LaY4LiS8 (I-4) by DFT-PBEsol (remark: doubtful: the cell and its end members may not have kept one structure) => energy of mixing from La5LiS8 and Y5LiS8 in the I-4 structure 10.20 meV/atom
La4YLiS8 (I-4) by DFT-r2SCAN (remark: doubtful: the cell and its end members may not have kept one structure) => energy of mixing from La5LiS8 and Y5LiS8 in the I-4 structure 4.055 meV/atom